DFT results

Q: What does DFT (PBEsol) give for RuTlF6 [R-3m]?
A: The Voigt–Reuss–Hill shear modulus is 6.49 GPa, the VRH Young's modulus is 17.30 GPa, the single-crystal elastic constant C11 is 28.03 GPa, the single-crystal elastic constant C12 is 14.33 GPa, the single-crystal elastic constant C13 is 9.23 GPa and the single-crystal elastic constant C33 is 32.85 GPa.

Task: estimate the DFT (PBEsol) result for LaRuSbO6 [P312].
Answer: single-crystal elastic constant C44 57.66 GPa, maximum site-projected spin moment 1.230 Bohr magnetons, VRH Poisson's ratio 0.339, polycrystalline P-wave velocity 5.870 km s⁻¹, transverse sound velocity vt of the polycrystalline aggregate 2.895 km s⁻¹ and Debye temperature from elastic constants 404.1 K

Task: estimate the DFT (PBEsol) result for Pt substituting for Co (site 10 of 10) in Co5Cu2 [P3m1] (10% Pt).
Answer: electronic density of states near the Fermi level (within about 0.4 eV) 0.799 states/eV per atom, DOS spin polarization near EF -45.84 %, total spin moment per cell 14.23 Bohr magnetons and maximum site-projected spin moment 1.667 Bohr magnetons

Task: estimate the DFT (r2SCAN) result for a KMnSb(100) slab [#129] (t_film = 11.4 Å) (remark: not the ground state; doubtful: it includes the strain energy of another functional's geometry).
Answer: surface energy γ 0.52 J/m^2

Q: What does DFT (r2SCAN) give for the (11-20) surface of NiCu3Al3 [R3m] (4.0 Å film)?
A: The average nearest-neighbor distance is 2.449 Å, the slab thickness d between the centres of the outermost atoms is 2.870 Å and the minimum interatomic distance is 2.379 Å.

Task: estimate the PET-OMAD-S (machine-learned potential) result for Mg2LaPt [#63] (remark: without LO-TO splitting).
Answer: maximum zone-center phonon frequency (no LO-TO splitting) 261 cm⁻¹

Q: What does SOGGA11-X give for Zr_Ti in K2TiBr4I2 [#12] (1/4 substitution)?
A: The calculated largest spacing between adjacent energy levels near the Fermi level is 4.259 eV and the calculated energy of the lowest unoccupied state relative to the highest occupied state is 4.259 eV.

Task: estimate the DFT (r2SCAN) result for a neutral Ta vacancy (site 3 of 3) in Ta3MoAs3P [Cm] (24-atom cell).
Answer: avg. 1NN radial relaxation around the defect (+ outward, − inward) -0.062 Å and largest displacement magnitude among host-lattice atoms 0.117 Å

Q: What does HISS give for a BaRuV2O8(10-10) slab [#164] (t_film = 14.3 Å) (remark: doubtful: this k-mesh is coarse for a metal)?
A: The work function φ is 5.17 eV.

Q: What does DFT (PBEsol) give for Sr_Ca in CaCuSb [#194] (1/8 substitution)?
A: The electronic density of states near the Fermi level (within about 0.4 eV) is 0.196 states/eV per atom.

Task: estimate the DFT (r2SCAN) result for Ni_Pd in Ca2PtPd [#225] (1/8 substitution).
Answer: electronic density of states near the Fermi level (within about 0.4 eV) 0.290 states/eV per atom

Task: estimate the DFT (LDA) result for a Rb2Te5(001) slab [#12] (t_film = 5.1 Å) (remark: doubtful: it includes the strain energy of another functional's geometry).
Answer: surface energy γ 0.23 J/m^2

Q: What does r²SCAN+SOC give for neutral V_Ta in HfZr2TaN4 [#156] (32-atom simulation cell, with respect to the elemental phases) (remark: doubtful: it includes the strain energy of another functional's geometry)?
A: The energy of formation is 2.57 eV.

Task: estimate the DFT (PBEsol) result for a Hg2ZnTe3(100) slab [#119] (t_film = 6.7 Å).
Answer: electron affinity χ 4.00 eV

Task: estimate the hybrid DFT (HSE06) result for In_Al (next to 1 N) in Al6C3N2 [#166] (dopant: In, 4.17%).
Answer: calculated largest spacing between adjacent energy levels near the Fermi level 0.625 eV and calculated energy of the lowest unoccupied state relative to the highest occupied state 0.625 eV

Q: What does hybrid DFT (HSE06) give for a CaBiS2Br(110) slab [#12] (t_film = 7.7 Å)?
A: The VBM depth below vacuum is 6.60 eV.